With DFT (PBEsol), we obtain for RbKAuAs (space group Ama2) (at 1.5 GPa) a calculated band gap of 0.9 eV. Calculations on lead selenide (space group R3̄m) with B3PW91 yield a calculated band gap of 0.5 eV. In the lab, PbSe (cubic, Fm-3m) shows a band gap of 0.27 eV (300 K). Calculations on ordered InP₀.₃₇₅As₀.₅Sb₀.₁₂₅ (space group Pm) with hybrid DFT (HSE06) yield a calculated band gap of 0.3 eV. With hybrid DFT (HSE06), we obtain for MoPt2Al (space group P4/mmm) a calculated band gap of 0.0 eV. With r2SCAN+D3(BJ), we obtain for CuCdI₃ (space group C2/m) a calculated band gap of 1.6 eV. Calculations on SrAgO₂ (space group C2/m) (uniaxial strain ε = +1.2% along [001]) with hybrid DFT (HSE06) yield a calculated band gap of 1.5 eV. With HISS+SOC, we obtain for Al₃BP₄ (space group Pmm2) a calculated band gap of 2.0 eV. Calculations on LaNi₄Zn (space group Cmmm) with PBEsol+DMFT yield a calculated band gap of 0.0 eV. Calculations on BaZnAg₃ (space group I4mm) with DFT (r2SCAN) yield a calculated band gap of 0.0 eV. With HSE12s, we obtain for B₅N₄As (space group I4̄) (with the lattice vectors of B₅N₄P) a calculated band gap of 4.3 eV. Calculations on vanadium pentasulfide (space group P2₁/m) with r2SCAN+D3(BJ) yield a calculated band gap of 0.0 eV. Calculations on MnCd₃Se₄ (space group P4̄2m) with hybrid DFT (HSE06) yield a calculated band gap of 1.8 eV. With hybrid DFT (HSE06), we obtain for YHfRuAg (space group P4mm) a calculated band gap of 0.0 eV. With rVV10, we obtain for tantalum diselenide (space group R3̄m) (sheared by +1.12% between the [11̄00] and [112̄0] axes) a calculated band gap of 0.0 eV. Measurements on unstrained TaSe2 (phase not stated) find a band gap of 0 eV (a metal, no gap). With r2SCANh, we obtain for Ba₂MgS₂Br₂ (space group I4/mmm) (under biaxial strain of +2% in the (100) plane, other dimensions fixed) a calculated band gap of 3.5 eV. With DFT (LDA), we obtain for ZrTaMo₂ (space group Fm3̄m) a calculated band gap of 0.0 eV. With hybrid DFT (HSE06), we obtain for Zr₂PtPd (space group Cmmm) a calculated band gap of 0.0 eV. Calculations on Sc₃Te (space group Cmcm) with DFT (r2SCAN) yield a calculated band gap of 0.0 eV. Calculations on PdAuZn (space group I4mm) (+2.25% equibiaxial strain in (001)) with DFT (r2SCAN) yield a calculated band gap of 0.0 eV. Calculations on Sc2Si3 (space group Imm2) with DFT (PBEsol) yield a calculated band gap of 0.0 eV. Calculations on InB₃Sb₂As₂ (space group Amm2) with hybrid DFT (HSE06) yield a calculated band gap of 0.0 eV. With DD-RSH-CAM, we obtain for 3R-tungsten disulfide (-2.4% axial strain along [11̄00] at fixed cross-section) a calculated band gap of 1.8 eV. In experiments on unstrained WS2 (3R, R3m), the optical gap is 2.07 eV. Calculations on ordered Cs₀.₅K₀.₅LiS (space group P4mm) with TASK yield a calculated band gap of 5.0 eV. Calculations on CaLa₂Zn (space group P4/mmm) (+1.6% equibiaxial strain in (100)) with DFT (r2SCAN) yield a calculated band gap of 0.0 eV.